Al8CoFe3N12 [P3m1, trigonal] / r2SCAN meta-GGA / highest magnetic moment on any atom: 3.18 μB / Js: 0.00 T / Fermi-level spin polarization magnitude: 0.00 % / magnetic energy difference ΔE = E_other − EFM (lowest-energy other order): -267 meV per magnetic atom
Bi2S3 (bismuth trisulfide) [R-3m, rhombohedral], (0001)-oriented surface / r2SCAN+rVV10 / VBM depth below vacuum: 6.39 eV